| Crystal | Space group | Method | E_form [eV per atom] |
|---|---|---|---|
| In2AlPAs2 | Imm2 | DFT-PBEsol | -0.28 |
| Ta₃Mo₅ | Im-3m | MACE-MPA-0 (machine-learned potential) | -0.16 |
| GaAl2InO6 | Pm | MACE-MPA-0 (machine-learned potential) | -2.45 |
| HfZr₂Ti₂N₅ | R3m | SevenNet-l3i5 (machine-learned potential) | -1.72 |